Computed values

With PET-OMAD-S (machine-learned potential), we obtain for AgRbBi2S4 (C2) (remark: without LO-TO splitting) a highest optical phonon frequency at Γ of 299 cm-1.
Calculations on Zr8Pd (I4/mmm) with PBEsol yield a V/N of 20.9 Å3/atom.
Calculations on PtCl₃I (C2/m, No. 12) with LDA yield an electron effective mass m* of 0.50 m_0.
With PBEsol, we obtain for YSH (P6₃/mmc, No. 194) (under biaxial strain of -1% in the (112̄0) plane) a frequency of the lowest Γ-point optical mode (negative values denote imaginary frequencies) of 134.4 cm-1.